First-principles data

clean (110)-oriented molybdenum surface, one impact of a neutral 15 eV Ar atom, incident along the normal, aimed at a point 0.1 Å from the highest Mo atom, on a line that passes 0.10 Å from Mo at the top and 1.47 Å from Mo 2.1 Å below the top, slab at 0 K, depths below the host's highest atom, negative above it; r²SCAN molecular dynamics (remark: one trajectory, not a mean); projectile kinetic energy at 1.3 fs 15.03 eV; projectile kinetic energy at 8.9 fs 15.01 eV; projectile kinetic energy at 16.6 fs 14.91 eV; projectile kinetic energy at 24.3 fs 13.86 eV; projectile kinetic energy at 35 fs 1.25 eV; projectile kinetic energy at 55.1 fs 3.97 eV
Si(100)-2×1 fully covered by Br-Si-Si-Br dimers, one impact of a neutral 25 eV Ar atom, incident along the normal, aimed at a point 0.1 Å from the highest atom, which is Br, on a line that passes 0.10 Å from Br 2.1 Å above the top and 0.70 Å from Si at the top, slab at 0 K, depths below the host's highest atom, negative above it; r²SCAN molecular dynamics (remark: one trajectory, not a mean); projectile kinetic energy at 48.8 fs 4.62 eV
clean (111)-oriented platinum surface, one impact of a neutral 6.8 eV Xe atom, incident at 30° from the normal, on a line that passes 0.41 Å from Pt at the top and 0.81 Å from Pt 2.3 Å below the top, slab at 0 K, depths below the host's highest atom, negative above it; r²SCAN molecular dynamics (remark: one trajectory, not a mean); projectile kinetic energy at 129.6 fs 1.42 eV; projectile kinetic energy at 171.6 fs 1.99 eV; projectile kinetic energy at 207.6 fs 2.06 eV; projectile kinetic energy at 243.6 fs 2.03 eV; projectile kinetic energy at 279.6 fs 2.00 eV